Simulation summary

[r2SCAN] orthorhombic Ca6PdAu5 (Cmmm): reflectance at a wavelength of 450 nm = 47 %, reflectance at a wavelength of 550 nm = 56 %, reflectance at a wavelength of 633 nm = 57 %, reflectance at a wavelength of 650 nm = 61 %
[r2SCAN] monoclinic La3Mg7Ag4 (C2/m): reflectance at a wavelength of 450 nm = 59 %, reflectance at a wavelength of 550 nm = 66 %, reflectance at a wavelength of 633 nm = 69 %, reflectance at a wavelength of 650 nm = 69 %
[r2SCAN] Sr2AlGe3 (Fmmm): reflectance at a wavelength of 450 nm = 46 %, reflectance at a wavelength of 550 nm = 41 %, reflectance at a wavelength of 633 nm = 42 %, reflectance at a wavelength of 650 nm = 43 %
[r2SCAN] tetragonal Ta3Nb2Pt (P4/mmm): reflectance at a wavelength of 450 nm = 52 %, reflectance at a wavelength of 550 nm = 62 %, reflectance at a wavelength of 633 nm = 64 %, reflectance at a wavelength of 650 nm = 65 %
[r2SCAN] hexagonal Ni2Sn3 (P63/mmc): reflectance at a wavelength of 450 nm = 60 %, reflectance at a wavelength of 550 nm = 64 %, reflectance at a wavelength of 633 nm = 61 %, reflectance at a wavelength of 650 nm = 60 %
[r2SCAN] tetragonal Ca2Pt4SnSb3 (P-4m2): reflectance at a wavelength of 450 nm = 37 %, reflectance at a wavelength of 550 nm = 48 %, reflectance at a wavelength of 633 nm = 52 %, reflectance at a wavelength of 650 nm = 54 %
[r2SCAN] WFe2Ir (P4/mmm): reflectance at a wavelength of 450 nm = 58 %, reflectance at a wavelength of 550 nm = 63 %, reflectance at a wavelength of 633 nm = 63 %, reflectance at a wavelength of 650 nm = 63 %
[r2SCAN] tetragonal SrIr2InSn (P4/nmm): reflectance at a wavelength of 450 nm = 50 %, reflectance at a wavelength of 550 nm = 54 %, reflectance at a wavelength of 633 nm = 58 %, reflectance at a wavelength of 650 nm = 59 %
[r2SCAN] orthorhombic BaMgGa3 (Cmcm): reflectance at a wavelength of 450 nm = 54 %, reflectance at a wavelength of 550 nm = 48 %, reflectance at a wavelength of 633 nm = 50 %, reflectance at a wavelength of 650 nm = 50 %
[r2SCAN] hexagonal Zr6CoAu2 (P-62m): reflectance at a wavelength of 450 nm = 53 %, reflectance at a wavelength of 550 nm = 56 %, reflectance at a wavelength of 633 nm = 60 %, reflectance at a wavelength of 650 nm = 60 %
[r2SCAN] orthorhombic ordered Mg0.4Zn0.6 (Fdd2): reflectance at a wavelength of 450 nm = 84 %, reflectance at a wavelength of 550 nm = 85 %, reflectance at a wavelength of 633 nm = 86 %, reflectance at a wavelength of 650 nm = 86 %
[r2SCAN] tetragonal Sc2RuZn (P4/mmm): reflectance at a wavelength of 450 nm = 42 %, reflectance at a wavelength of 550 nm = 48 %, reflectance at a wavelength of 633 nm = 49 %, reflectance at a wavelength of 650 nm = 49 %